Calculated properties

crystal; symmetry; case; method; result; experiment
Pd6SnAs; P4/mmm; -; r2SCAN; "PDOS(EF) of palladium 4d orbitals per eV per atom of Pd 0.35; PDOS(EF) of tin 5s orbitals per eV per atom of Sn 0.053; PDOS(EF) of tin 5p orbitals per eV per atom of Sn 0.26; PDOS(EF) of arsenic 4s orbitals per eV per atom of As 0.050; PDOS(EF) of arsenic 4p orbitals per eV per atom of As 0.90"; -
Cu2AuIn4; R-3m; -; r2SCAN; "average Bader volume per Cu atom 15.9 Å^3; average Bader volume per Au atom 25.2 Å^3; average Bader volume per In atom 21.8 Å^3"; -
Sr₈P₅Te; I4̄; -; r²SCAN+rVV10; worst-axis ρ0λ 52.7 ×10⁻¹⁶ Ω m²; -
Cr₂MnPt₉; P4/mmm; -; r2SCAN; "PDOS(EF) of chromium 3d orbitals per eV per atom of Cr 1.13; PDOS(EF) of manganese 3d orbitals per eV per atom of Mn 0.18; PDOS(EF) of platinum 5d orbitals per eV per atom of Pt 0.92"; -
Cd(C₄H₃N₂Cl)₂(SCN)₂; P1̄; -; r²SCAN+rVV10; "elastic constant C11 27.6 GPa; elastic constant C12 6.6 GPa; elastic constant C13 10.7 GPa; elastic constant C22 16.9 GPa; elastic constant C23 10.3 GPa; elastic constant C33 25.2 GPa"; -
Cr2AlB6; P6/mmm; -; r2SCAN; "colour parameter L* 77; redness (a*) -3; b* 4; chroma (C*ab) 5"; -
BaCoP; Cmce; -; r2SCAN; paramagnetic Curie temperature θp -269 K; -
Ti₂CoIr₂AuAl₂; P4̄m2; -; r2SCAN; "5d-projected electron count per Au site in the occupied bands 9.5; band center ε_5d − EF of occupied Au states -6.01 eV; 3p-projected electron count per Al site in the occupied bands 2.5; band center ε_3p − EF of occupied Al states -4.18 eV"; -
BaCa₂Zn₂; Cmmm; -; r2SCAN; "reflectivity for light of wavelength 450 nm 56 %; reflectivity for light of wavelength 550 nm 64 %; reflectivity for light of wavelength 633 nm 63 %; reflectivity for light of wavelength 650 nm 63 %"; -
Mn₅Nb(PO₄)₆; P1; -; r²SCAN+U; enthalpy of formation -2.43 eV per atom; -
Cs4EuSn3Se9; R3; 151Eu Mössbauer spectrum; r²SCAN+rVV10; "isomer shift (IS) at the Eu site relative to EuF₃ -10.7 mm/s; signed quadrupole coupling constant (QCC) of Eu -2.22 mm/s; electric field gradient Vzz at Eu -1.77 ×10²¹ V/m²; europium electric field gradient (EFG) asymmetry parameter 0.00"; -
Ni2VTe2Se; P21/m; -; r²SCAN+rVV10; Fermi-level DOS including spin-orbit effects 0.41 per eV per atom; -
Co₅Ni; Cm; -; r2SCAN; "logarithmic volume derivative of the magnetic moment 0.53; modulus of hydrostatic compression 224 GPa"; -
La₂Rh₄ZnGe₃; P4̄m2; -; r2SCAN; average interband ε₂ between 800 and 2500 nm 36; -
LaMn₂B₆; Immm; -; r2SCAN; "plasma frequency 2.69 eV; root-mean-square Fermi velocity 3.37 ×10⁵ m/s; ρλ 24.4 ×10⁻¹⁶ Ω m²; ħω_p,min 2.33 eV; largest principal plasma frequency 2.95 eV; ρλ product along the best axis 21.0 ×10⁻¹⁶ Ω m²"; -
Ba₂Ga₂Ge₂As; C2/m; -; r2SCAN; average interband ε₂ between 800 and 2500 nm 19; -
Ba2Ag2Au; Amm2; -; r2SCAN; worst-axis ρ0λ 33.2 ×10⁻¹⁶ Ω m²; -
FeV(PO4)2F2; P-1; -; r²SCAN+U; "electric field gradient Vzz at P -3.75 ×10²¹ V/m²; phosphorus electric field gradient (EFG) asymmetry parameter 0.66; electric field gradient Vzz at F 11.4 ×10²¹ V/m²; fluorine electric field gradient (EFG) asymmetry parameter 0.26"; -
Cu2TeCl6; R-3; -; r²SCAN+rVV10; "density of states effective mass for electrons 2.4 m₀; effective density of states in the conduction band at room temperature 9.1e+19 cm⁻³; CB1–CB2 separation 0.21 eV; mh* 8.2 m₀; hole density-of-states effective mass 14 m₀; effective density of states at the valence band edge at room temperature 1.3e+21 cm⁻³"; -
Y₇RhBr₁₂; R3̄; -; r²SCAN+rVV10; incompressibility 20 GPa; -
Gd₆PoO₁₂; R3̄; -; r2SCAN; "nearest-neighbour bond length d(Po–O) 2.06 Å; nearest-neighbour bond length d(Gd–O) 2.24 Å"; -
FeAgAl₂; P4/mmm; -; r2SCAN; "3d-projected electron count per Fe site in the occupied bands 7.1; band center ε_3d − EF of occupied Fe states -2.03 eV; 4d-projected electron count per Ag site in the occupied bands 9.7; band center ε_4d − EF of occupied Ag states -6.17 eV; 3p-projected electron count per Al site in the occupied bands 2.4; band center ε_3p − EF of occupied Al states -4.30 eV"; -
VCr₂Ru₅; Fmm2; ruthenium-99 Mössbauer spectra; r2SCAN; site-averaged isomer shift δIS (rel. to Ru metal) 0.09 mm/s; -
SrCuAu₄Zn₂; R3̄m; -; r2SCAN; "Cu quadrupolar coupling constant CQ (absolute value) 1.89 MHz; highest zero-field quadrupole resonance frequency of the Cu nuclei 0.943 MHz; electric field gradient Vzz at Zn 3.65 ×10²¹ V/m²; zinc electric field gradient (EFG) asymmetry parameter 0.00; Zn quadrupolar coupling constant CQ (absolute value) 10.8 MHz; highest zero-field quadrupole resonance frequency of the Zn nuclei 3.23 MHz"; -
CaICl2; P-1; -; HSE06; calculated electronic band gap 2.03 eV; -
ordered Ba₀.₅Sr₃.₅MnTi₃O₁₂; Amm2; -; r²SCAN+U; "density of states effective mass for electrons 1.1 m₀; effective density of states in the conduction band at room temperature 2.7e+19 cm⁻³; gap to the next-higher conduction band in the same spin channel 0.00 eV; mh* 1.9 m₀; hole density-of-states effective mass 4.9 m₀; effective density of states at the valence band edge at room temperature 2.8e+20 cm⁻³"; -
RbFeCl₃·2H₂O; Pcca; -; r²SCAN+U; "average QTAIM charge of Rb 0.89 e; average QTAIM charge of Fe 1.44 e; average QTAIM charge of O -1.25 e; average QTAIM charge of H 0.62 e; average QTAIM charge of Cl -0.76 e"; -
Na₂VF₅; C2/c; -; r²SCAN+U; "nearest-neighbour bond length d(V–F) 1.91 Å; nearest-neighbour bond length d(Na–F) 2.20 Å"; -
Cs₄CaPu₃O₁₂; Im3̄m; -; r2SCAN; site-resolved magnetic moment (Pu) 2.02 μ_B; -
gallium(II) sulfide; P6̄m2; -; r²SCAN+rVV10; "K/G 1.58; longitudinal wave velocity 4.11 km s⁻¹; transverse elastic wave velocity vt 2.41 km s⁻¹; mean acoustic wave velocity 2.67 km s⁻¹; θ_Debye 286 K; κL,min 0.64 W m⁻¹ K⁻¹"; GaS (hexagonal, P63/mmc): Debye temperature 215 K
Sc₃Pt₂Ga₉; Immm; -; r2SCAN; "unscreened Drude plasma energy 3.87 eV; smallest principal Drude plasma energy ħω_p 2.53 eV; position of the lowest plasmon resonance 15.07 eV; solar-weighted absorptance of an optically thick sample 42 %; daylight transmission at 10 nm thickness 17 %; hyperbolic window width 0.00 eV"; -
TiNbN₂; P4/mmm; -; r2SCAN; "hyperbolic window width 0.00 eV; average interband ε₂ between 800 and 2500 nm 12"; -